First-principles data

With r2SCAN meta-GGA, we obtain for double perovskite Sr<sub>2</sub>CaIrO<sub>6</sub> a shear modulus of 58.6 GPa, a Young's modulus of 152 GPa, a Poisson ratio of 0.30, a density of 6.07 g/cm³, a hydrostatic bulk modulus of 125 GPa and a universal anisotropy index of 0.39.
Calculations on C16H8Cl3Cu2N4S4Se4 in P-1 with r²SCAN+rVV10 yield a states at the Fermi level per eV per atom of its element (Cu 3d) of 1.07, a states at the Fermi level per eV per atom of its element (C 2p) of 0.058, a states at the Fermi level per eV per atom of its element (N 2p) of 0.077, a states at the Fermi level per eV per atom of its element (H 1s) of 0.001, a states at the Fermi level per eV per atom of its element (Se 4p) of 0.14 and a states at the Fermi level per eV per atom of its element (S 3p) of 0.25.
Calculations on triclinic C<sub>11</sub>H<sub>11</sub>ClN<sub>2</sub>O<sub>6</sub>S in P-1 with r²SCAN+rVV10 yield a formation energy of -0.17 eV per atom.
With r²SCAN+rVV10, we obtain for Ba2Eu2Bi2O in I4/mmm a sizes of spin moments (with spin-orbit coupling, Eu) of 6.66 μB and a net spin moment (with spin-orbit coupling) of 13.94 μB per formula unit.
With r2SCAN meta-GGA, we obtain for orthorhombic LaPd<sub>2</sub>Au<sub>10</sub> in Fmmm a mean Bader charge (La) of 1.86 e, a mean Bader charge (Pd) of -0.04 e and a mean Bader charge (Au) of -0.18 e.
With r2SCAN meta-GGA, we obtain for hexagonal SmCo4B in P6/mmm, no. 191 a plasma frequency of 3.06 eV, a rms Fermi velocity of 3.01 ×10⁵ m/s, a resistivity times mean free path of 18.4 ×10⁻¹⁶ Ω m², a lowest plasma frequency of 2.68 eV, a highest plasma frequency of 3.72 eV and a resistivity times mean free path along best axis of 16.5 ×10⁻¹⁶ Ω m².
With r2SCAN meta-GGA, we obtain for hexagonal ZrCo<sub>2</sub>Ga<sub>3</sub> in P6/mmm a quadrupole coupling size (Co) of 22.8 MHz, a highest NQR line (Co) of 4.86 MHz, a field gradient Vzz (Ga) of -9.56 ×10²¹ V/m², a field gradient's asymmetry (Ga) of 0.53, a quadrupole coupling size (Ga) of 39.5 MHz and a highest NQR line (Ga) of 20.7 MHz.
With r2SCAN meta-GGA, we obtain for orthorhombic Zr<sub>4</sub>Fe<sub>3</sub>Rh in Pmmm a formation energy of -0.24 eV per atom.
Calculations on hexagonal VMoSe<sub>4</sub> in P-6m2 with r²SCAN + SOC yield a magnetic anisotropy constant of -0.51 MJ/m³, a magnetic anisotropy energy of -0.39 meV per magnetic atom and a spin magnetisation of 0.09 T.
Calculations on orthorhombic MnAgAu<sub>6</sub> in Amm2 with r2SCAN meta-GGA yield a nearest neighbours (Au–Au) of 2.85 Å, a nearest neighbours (Ag–Au) of 2.88 Å and a nearest neighbours (Mn–Au) of 2.88 Å.
Calculations on La5BiSb4 in R-3m with r²SCAN+rVV10 yield a mean Bader basin volume (La) of 24.6 Å³, a mean Bader basin volume (Bi) of 46.8 Å³ and a mean Bader basin volume (Sb) of 45.4 Å³.
With r2SCAN meta-GGA, we obtain for orthorhombic MgZrNi in Cmcm an absorption of a small sphere in water (400 to 700 nm) of 17 μm²/μm³ and an absorption of a small sphere in water (700 to 1350 nm) of 4.6 μm²/μm³.
Calculations on monoclinic La3Ce2PuN6 in C2/m, no. 12 with r2SCAN meta-GGA yield a magnetisation of 0.33 T and a spin polarisation at Fermi level of 58 %.
Calculations on RbTmS2 in R-3m with r²SCAN+rVV10 yield a bulk over shear modulus of 1.59, a longitudinal sound speed of 4.32 km/s, a transverse sound speed of 2.53 km/s, a mean sound speed of 2.80 km/s, a Debye temperature of 281 K and a minimum lattice thermal conductivity of 0.59 W/(m K).
Calculations on Er2GeI2 in P-3m1 with r²SCAN+rVV10 yield a mean Bader basin volume (Er) of 16.8 Å³, a mean Bader basin volume (Ge) of 33.3 Å³ and a mean Bader basin volume (I) of 45.3 Å³.
Calculations on orthorhombic Y<sub>2</sub>MoTe<sub>3</sub>O<sub>12</sub> in Pnma with r²SCAN+rVV10 yield an electron effective mass of 2.20 electron masses.